r2SCAN gives ruthenium metal (No. 194) ([2-1-10] tensile test at a constant confining pressure of 4 GPa, other stresses relaxed, stress and strain measured from the hydrostatically compressed state) a shortest Ru–Ru bond length at peak stress among bonds present in the unstrained crystal of 2.59 angstrom and a maximum Ru-Ru distance at maximum stress among pairs that are neighbors at zero strain of 3.03 angstrom.